formula & space group & case & functional & remark & result \\
\hline
InGaZnO$_{4}$ & P2/m & antimony-for-gallium substitution, Ga and Zn ordered in rows, charge +1, spin 1/2, about Cs symmetry, nucleus: Ga with 5 O at 1.85 to 2.24 Å, 3.43 Å from the atom with the most spin, mean of 2 alike & DD-PBE0 on HSE06 geometries & this charge is never the stable one; the sign means little, as η is near 1 & ⁶⁹Ga quadrupole coupling constant -14.9 MHz \\
wurtzite GaN & P6$_{3}$mc & antimony-for-gallium substitution, charge +1, spin 1/2, about C3v symmetry, nucleus: Ga with 4 N at 1.93 to 1.96 Å, 1.96 Å from the atom with the most spin, mean of 3 alike & DD-PBE0 on HSE06 geometries & - & ⁶⁹Ga quadrupole coupling constant 11.1 MHz; local spin population from Voronoi analysis 0.002 electrons \\
beta-Ga2O3 & C2/m & N on O's site next to a vacancy of Ga, charge -1, spin 1/2, on the Ga site with 4 O at a mean 1.84 Å and the O site with 3 Ga at a mean 1.87 Å, about C1 symmetry, nucleus: Ga with 5 O at 1.92 to 2.01 Å and 1 N at 2.12 Å, part of the defect, 2.12 Å from the atom with the most spin & DD-PBE0 on HSE06 geometries & this charge is never the stable one & ⁶⁹Ga quadrupole coupling constant -21.7 MHz; local spin population from Voronoi analysis -0.003 electrons \\